Calculated properties

Q: What does DFT (r2SCAN) give for the oxygen-vacancy–hydrogen complex near the interface of Al₂O₃-capped GaN(0001) (1.1 Å into amorphous Al₂O₃ from interface 2 (N face, (0001̄), of GaN)) (remark: one site in one model; the defect moves or rebonds away from this site; a lower structure may be missing; the passivant doesn't stay bonded at the defect; its depth differs with its charge; not checked against measurements)?
A: The Eb vs. free H atom (EF = EV of GaN, positive when bound) is 2.74 eV and the energy released on binding a free H atom with the Fermi level in the middle of the GaN band gap is 1.56 eV.